formula & method & remark & result \\
\hline
Ru(PF2)2(PF3)2 on Ru(0001) & RPBE//rev-vdW-DF2 & the same calculation in rev-vdW-DF2 missed its lab check & formation energy referenced to solid Ru and gas-phase HF, PH3 and H2 -6.99 eV \\
CCHCHCCCH2CH2CO on Ir(211) & optB88-vdW//rev-vdW-DF2 & the same calculation in rev-vdW-DF2 missed its lab check & formation energy referenced to gas-phase CH4, H2O and H2 6.72 eV \\